crystal, system, theory, remark, result
SiH2Br2 adsorbed on Si/Ti-terminated C54-TiSi2(131) (axes a < b < c), -, rev-vdW-DF2, "an adsorbate has partly split; some starts fell apart, so it may be short-lived", "nearest surface Ti distance from adsorbate Br 2.65 Å; shortest Si(adsorbate)–Si(surface) bond length 2.40 Å; nearest surface Ti distance from adsorbate Si 2.69 Å; nearest surface Ti distance from adsorbate H 2.00 Å; r_max(Br–Si), adsorbate-internal bonds 2.85 Å; r_max(Si–H), adsorbate-internal bonds 1.59 Å"
HBr on the clean Ti-terminated TiN(111) surface, "coverage 1.08 per nm², intact", RPBE, "the slab's magnetism is unchecked; at best metastable, as a reacted form is lower in r2SCAN+rVV10", minimum Br-Ti distance between adsorbate Br and surface Ti 2.77 Å